Calculated properties

bare tungsten(110), dimethylbis(methylcyclopentadienyl)hafnium adsorbed on a full inhibitor layer of acetic acid (bound by AcOH → C2H3O2* + ½ H2; 7.4 per nm²), less one molecule per cell,, 1.48 nm² cell, gas at 10 Pa | transition-state theory on rev-vdW-DF2//r2SCAN+rVV10 (remark: not checked against measurements; its electronic state is in doubt; with estimated vibrations) | log10 of the fractional coverage of physisorbed or chemisorbed intact molecules in equilibrium with the gas at 250 °C, not counting reactions: -11.7
Si0.5Ge0.5(100)-(2×1) slab with one H adsorbed on each atom of the surface dimers, reaction Si-H* + SiH3Cl → Si-SiH3* + HCl, 1.22 nm² cell, gas at 10 Pa | transition-state theory on HSE06-D3(BJ)//r2SCAN+rVV10 (remark: r2SCAN+rVV10 missed its lab check on sticking probabilities; one random arrangement of the alloy; with estimated vibrations) | lg(k/s⁻¹) for the reaction starting from the adsorbed state, 250 °C: -4.3
bare TiN(100), dicobalt hexacarbonyl tert-butylacetylene adsorbed on a full inhibitor layer of butanethiol (bound by BuSH → C4H9S* + ½ H2; 5.6 per nm²), 1.78 nm² cell, gas at 10 Pa | transition-state theory on rev-vdW-DF2//r2SCAN+rVV10 (remark: not checked against measurements; its electronic state is in doubt; the reference layer relaxed to a lower form; with estimated vibrations) | log10 of the fractional coverage of physisorbed or chemisorbed intact molecules in equilibrium with the gas at 250 °C, not counting reactions: -11.0
a-SiO2 (4.1 OH/nm²), reaction Si(OH)(OtBu)3 → C12H27O4Si* + H* (by O-H scission; Si(OH)(OtBu)3 = tris(tert-butoxy)(hydroxy)silane) at a full inhibitor layer of (dimethylamino)trimethylsilane (bound by SiMe3(NMe2) + H* → SiC3H9* + C2H7N; 2.8 per nm²), less one molecule per cell,, 1.45 nm² cell | r2SCAN+rVV10 (remark: one patch of a glass that a learned potential made; the slab has a lower form) | Bader charge on the reacting Si atom in the transition state: 3.35 e | Bader charge on the reacting H atom in the transition state: 0.65 e
a-HfO2 (6.7 OH/nm²), HfCl4 adsorbed on a full inhibitor layer of phenylphosphonic acid (bound by PhPO3H2 + OH* → PC6H5O3* + H* + H2O; 3.3 per nm²), 1.19 nm² cell | ωB97M-V//r2SCAN+rVV10 (remark: not checked against measurements; includes a rearrangement of the surface; it binds more strongly between the inhibitors; one patch of a glass that a learned potential made) | non-dissociative adsorption energy (negative if bound): -1.39 eV
bare Ru(0001), reaction HfCp2Me2 → C12H15Hf* + H* (by C-H scission; HfCp2Me2 = bis(cyclopentadienyl)dimethylhafnium) at a full inhibitor layer of butanethiol (bound by BuSH → C4H9S* + ½ H2; 5.7 per nm²), less one molecule per cell,, 1.57 nm² cell, gas at 10 Pa | transition-state theory on rev-vdW-DF2//r2SCAN+rVV10 (remark: not checked against measurements; an unconfirmed saddle; the inhibitors move aside, over an unknown barrier; with estimated vibrations) | activation energy of the reaction from the adsorbed state, from the local Arrhenius slope at 250 °C: 1.83 eV | lg(k/s⁻¹) for the reaction starting from the adsorbed state, 250 °C: -7.1 | decadic logarithm of the reverse reaction rate constant, k in s⁻¹, at 250 °C: 4.8 | log10 of the reactive sticking coefficient at 250 °C: -20.1
bare copper(100), reaction Ru(EtCp)2 → C14H17Ru* + H* (by C-H scission; Ru(EtCp)2 = bis(ethylcyclopentadienyl)ruthenium), 1.01 nm² cell | r2SCAN+rVV10 (remark: this method missed its lab check on barriers; crowded by its periodic images) | ΔE‡ (from the adsorbed state): 1.08 eV